Simulation summary

Within HSE12, MnFeAl (I4mm) is found to have a N(E) within ~0.2 eV of EF of 0.181 states/eV per atom, an electron spin polarization in an energy window around EF of 45.64 % and a largest local spin magnetic moment μ_spin of 3.576 Bohr magnetons.
an Al3Co2Rh(1 1 0) slab (P4/mmm, No. 123) (d_slab = 4.1 Å) was studied in GGA-PBEsol, where its N(E) within ~0.2 eV of EF equals 1.266 states/eV per atom, its electron spin polarization in an energy window around EF equals -53.41 % and its largest local spin magnetic moment μ_spin equals 0.706 Bohr magnetons.
Within r²SCAN, the (100) surface of LaAuZn2Si (Imm2) (12.7 Å film) is found to have a N(E) within ~0.2 eV of EF of 0.447 states/eV per atom.
Within GGA-PBEsol, a CuPtZn3(0 0 1) slab (C2/c, No. 15) (d_slab = 4.3 Å) (remark: doubtful) is found to have a N(E) within ~0.2 eV of EF of 0.383 states/eV per atom.
Within LDA, the (0001) facet of tricopper silicide (Cu3Si) (P63/mmc, No. 194) (d_slab = 8.1 Å) is found to have a N(E) within ~0.2 eV of EF of 0.264 states/eV per atom.
Within r²SCAN+SOC, a Ca2Ga2SrZn2(11-20) slab (R-3m, No. 166) (d_slab = 11.2 Å) is found to have a N(E) within ~0.2 eV of EF of 0.488 states/eV per atom.
a Cu2LuSi2(1 0 0) slab (I4/mmm, No. 139) (d_slab = 7.7 Å) was studied in HSE (remark: doubtful), where its N(E) within ~0.2 eV of EF equals 0.326 states/eV per atom.
Within r²SCAN+SOC, a CaGe2PtSi(1 0 0) slab (I4mm, No. 107) (d_slab = 13.1 Å) is found to have a N(E) within ~0.2 eV of EF of 0.333 states/eV per atom.
a Co5Ni(10-10) slab (P-62m, No. 189) (d_slab = 7.4 Å) was studied in r²SCAN, where its N(E) within ~0.2 eV of EF equals 0.828 states/eV per atom and its largest local spin magnetic moment μ_spin equals 2.112 Bohr magnetons.
Within r²SCAN+rVV10, a CoSc5(1 0 0) slab (C2/m, No. 12) (d_slab = 5.1 Å) is found to have a N(E) within ~0.2 eV of EF of 1.342 states/eV per atom.
Within LDA, CoRh2Ru (P4/mmm, No. 123) is found to have a N(E) within ~0.2 eV of EF of 1.257 states/eV per atom, a ⟨vF⟩ of 3.880 10⁵ m/s, an electron spin polarization in an energy window around EF of -13.30 % and a largest local spin magnetic moment μ_spin of 1.396 Bohr magnetons.
a Ru2Si4Zr3(0 1 0) slab (C2/m, No. 12) (d_slab = 6.0 Å) was studied in HSE, where its N(E) within ~0.2 eV of EF equals 0.495 states/eV per atom.
Within GGA-PBEsol, a MoP4Ta2W(11-20) slab (P-6m2, No. 187) (d_slab = 6.5 Å) is found to have a N(E) within ~0.2 eV of EF of 0.890 states/eV per atom.
BNU (Cmcm, No. 63) was studied in r²SCAN, where its N(E) within ~0.2 eV of EF equals 1.121 states/eV per atom.
A (0001) slab of Au3CaZn3 (thickness ≈ 10 Å, indices referred to the ordered cell, Ba substituted for the outermost Ca) was studied in HSE, where its N(E) within ~0.2 eV of EF equals 0.299 states/eV per atom.
Within HSE, a trigonal barium disilicide(11-20) slab (d_slab = 10.1 Å) is found to have a N(E) within ~0.2 eV of EF of 0.195 states/eV per atom.